Computed values

ScAu₄Zn₃ (P4/mmm) by OFR2 → density of states N(E) averaged over approximately E_F ± 0.4 eV 0.356 states/eV per atom
MoPt₇ (I4/mmm) by LDA (VWN) → density of states N(E) averaged over approximately E_F ± 0.4 eV 1.138 states/eV per atom
Sc8As3Te4S (R-3m), neutral As vacancy, 32-atom cell by DFT (r2SCAN) → density of states N(E) averaged over approximately E_F ± 0.4 eV 0.528 states/eV per atom
TiNi₂Al (P6₃/mmc), neutral antisite nickel on the titanium sublattice (Ni_{Ti}), calculated in a cell of 32 atoms by DFT-PBEsol → density of states N(E) averaged over approximately E_F ± 0.4 eV 0.691 states/eV per atom
Ga₅As₃Te₃ (Pmm2), cadmium atom occupying a gallium lattice site (Cd_{Ga}) (next to 3 As and 1 Te), 1 of 15 replaced by PBEsol+D3(BJ) → density of states N(E) averaged over approximately E_F ± 0.4 eV 0.114 states/eV per atom
L12 TiPt₃ by DFT-PBEsol → density of states N(E) averaged over approximately E_F ± 0.4 eV 0.748 states/eV per atom
L21 TiCu₂Al, platinum atom occupying a copper lattice site (Pt_{Cu}), 1 of 16 replaced by DFT (LDA) → density of states N(E) averaged over approximately E_F ± 0.4 eV 0.446 states/eV per atom
Sr₃Ga₃Al₂ (P2₁/m), neutral antisite gallium on the aluminum sublattice (Ga_{Al}), calculated in a cell of 32 atoms by DFT-PBEsol → density of states N(E) averaged over approximately E_F ± 0.4 eV 0.393 states/eV per atom
ordered CoAs₀.₂₅Sb₀.₇₅ (Pmm2), bismuth atom occupying an antimony lattice site (Bi_{Sb}) (site 2 of 3), 1 of 12 replaced by DFT (r2SCAN) → density of states N(E) averaged over approximately E_F ± 0.4 eV 0.663 states/eV per atom
L12 TiCo₃, magnesium atom occupying a titanium lattice site (Mg_{Ti}), 1 of 8 replaced by DFT-PBEsol → density of states N(E) averaged over approximately E_F ± 0.4 eV 1.253 states/eV per atom
SrZnBi₂ (I4/mmm) by r2SCAN+D4 (remark: doubtful) → density of states N(E) averaged over approximately E_F ± 0.4 eV 0.178 states/eV per atom
CoAgAl₂ (I4̄m2) by DFT (r2SCAN) → density of states N(E) averaged over approximately E_F ± 0.4 eV 0.451 states/eV per atom
Ta₄MoSSe₉ (R3m), neutral antisite sulfur on the selenium sublattice (S_{Se}) (site 2 of 9), calculated in a cell of 45 atoms by rVV10 → density of states N(E) averaged over approximately E_F ± 0.4 eV 0.572 states/eV per atom
Ag₂SnBiTe₄ (P2/m), neutral antisite silver on the tin sublattice (Ag_{Sn}), calculated in a cell of 32 atoms by DFT-PBEsol → density of states N(E) averaged over approximately E_F ± 0.4 eV 0.404 states/eV per atom
Ag4SnBi (F-43m), neutral H interstitial, 24-atom cell by mBEEF → density of states N(E) averaged over approximately E_F ± 0.4 eV 0.311 states/eV per atom
Ti₅MoZn₄ (P4/mmm), neutral vacant titanium site (Va_{Ti}) (site 3 of 3), calculated in a cell of 40 atoms by DFT-PBEsol → density of states N(E) averaged over approximately E_F ± 0.4 eV 0.898 states/eV per atom